Computed values

(111) surface of silicon with one H atop every top-layer Si atom, etch step (*Si)SiF3 + F2(g) → *SiF + SiF4(g) (F2 breaking the last Si-Si back bond; once the site has reacted with 2 HF), in-plane supercell area: 1.15 nm2 by r2SCAN+rVV10 -> zero-point vibrational energy correction to the overall reaction energy, separated reactants to separated products 0.06 eV
hydrogen-passivated (2×1) reconstruction of the silicon (001) surface, outside the reaction site, reaction Br* + H* → HBr(g) (recombinative desorption) at facing atoms of two dimer rows (Ge-Br and Ge-H), 2.36 nm² simulation cell by r2SCAN+rVV10 (remark: a state with two lone dangling bonds may have a lower, spin-polarized form) -> zero-point vibrational energy (ZPVE) correction to the reaction energy for forming the separated products -0.07 eV